First-principles data

Compound; Space group; Theory; Atomic volume [A^3/atom]
MoO₄P; Pnma; DFT (r2SCAN); 11.1
CrCu₂Nb₂S₆; P3̄m1; r2SCAN+rVV10; 17.1